Crystal & Symmetry & System & Theory & Result \\
\hline
SrCaSe4 & C2/m & - & r2SCAN & density of states within about 0.4 eV of the Fermi level 0.337 states/eV per atom \\
tetragonal Ca$_3$YPt$_4$ & I4/mmm, tetragonal & uniaxial [001] strain of -0.75% & PBEsol & density of states within about 0.2 eV of the Fermi level 0.311 states/eV per atom; energy relative to the unstrained cell 0.275 meV/atom; uniaxial stress, positive in tension -0.571 GPa \\